Calculated properties

Cs2Ca2BrCl5 in I4/mmm | PET-OMat-S+D3(BJ) (machine-learned potential) (remark: doubtful: the cell and its end members may not have kept one structure) | mixing energy relative to CsCaBr3 and CsCaCl3 in the Pm-3m structure: 2.081 meV atom⁻¹
tetragonal BrCaCl2Cs in #123 | r2SCAN meta-GGA (remark: doubtful: it includes the strain energy of another functional's geometry) | mixing energy relative to CsCaBr3 and CsCaCl3 in the Pm-3m structure: 3.439 meV atom⁻¹